Q: What does r2SCAN+rVV10 give for TiNiIn (P63/mmc) (on the lattice of TiPtIn)?
A: The magnetic moment is 0.29 Bohr magnetons per atom.

Task: estimate the WC result for CaFeO2 (P4/mmm) (on the lattice of CaCuO2).
Answer: magnetic moment 0.73 Bohr magnetons per atom

Task: estimate the PBEsol result for Mn3FeAl4 (#123) (+3% biaxial strain in the (110) plane, other dimensions held).
Answer: magnetic moment 0.84 Bohr magnetons per atom

Q: What does PBEsol give for Fe3N2 (#139) (+1.5% uniaxial strain along [100]) (remark: not the ground state)?
A: The magnetic moment is 0.00 Bohr magnetons per atom.

Task: estimate the HISS result for NdOF (P4/nmm).
Answer: magnetic moment 1.00 Bohr magnetons per atom

Task: estimate the r2SCAN result for CoRh2Ni (#119).
Answer: magnetic moment 1.22 Bohr magnetons per atom

Task: estimate the r2SCAN result for AlB2-type chromium diboride (+0.75% biaxial strain in the (11-20) plane).
Answer: magnetic moment 0.68 Bohr magnetons per atom

Q: What does LDA+SOC give for TaFeAuAl (F-43m) (remark: not the ground state)?
A: The magnetic moment is 0.33 Bohr magnetons per atom.

Q: What does HISS give for MnGaGe (#129) (-1.2% biaxial strain in the (100) plane)?
A: The magnetic moment is 1.34 Bohr magnetons per atom.
In the lab, unstrained MnGaGe (Cu2Sb type, P4/nmm) shows a saturation moment per atom of 0.553 μB.

Q: What does PBEsol give for ReRhCoSi (#216)?
A: The magnetic moment is 0.33 Bohr magnetons per atom.

Q: What does PBEsol give for FeVO4 (F222) (on the lattice of FeNbO4)?
A: The magnetic moment is 0.00 Bohr magnetons per atom.

Task: estimate the HSE06 result for Rb4IrO4 (#12).
Answer: magnetic moment 0.33 Bohr magnetons per atom

Q: What does HSEsol give for MgMn3SeSTe2 (#6) (on the lattice of MgCd3SeSTe2)?
A: The magnetic moment is 1.88 Bohr magnetons per atom.

Q: What does mBEEF give for TiFeNiAl (F-43m) (+1.5% biaxial strain in the (001) plane)?
A: The magnetic moment is 0.25 Bohr magnetons per atom.

Task: estimate the rVV10 result for WVMo2S8 (#187).
Answer: magnetic moment 0.07 Bohr magnetons per atom

Task: estimate the TM result for CoPt8 (I4/mmm) (-0.75% biaxial strain in the (001) plane).
Answer: magnetic moment 0.40 Bohr magnetons per atom

Task: estimate the LDA result for TiVMo2O6 (#146) (remark: doubtful).
Answer: magnetic moment 0.10 Bohr magnetons per atom

Q: What does HISS give for ZrCoNiSi2 (I-4m2) (+2% uniaxial strain along [001], other dimensions held)?
A: The magnetic moment is 0.34 Bohr magnetons per atom.

Q: What does r2SCAN+rVV10 give for Ba3NiO4 (#167) (+2.4% uniaxial strain along [11-20], other dimensions held)?
A: The magnetic moment is 0.25 Bohr magnetons per atom.

Q: What does LDA give for Ni5Au (P4/mmm)?
A: The magnetic moment is 0.43 Bohr magnetons per atom.

Task: estimate the PBEsol+SOC result for copper(II) molybdate-III (-4.5% biaxial strain in the (010) plane) (remark: not the ground state).
Answer: magnetic moment 0.06 Bohr magnetons per atom

Task: estimate the PBEsol+SOC result for MgGdCu2 (Fm-3m).
Answer: magnetic moment 1.82 Bohr magnetons per atom

Q: What does AM05 give for FeAl (Imma) (at 2 GPa)?
A: The magnetic moment is 0.81 Bohr magnetons per atom.

Q: What does HSE06 give for TiAg3 (P63/mmc) (-1% biaxial strain in the (0001) plane)?
A: The magnetic moment is 0.51 Bohr magnetons per atom.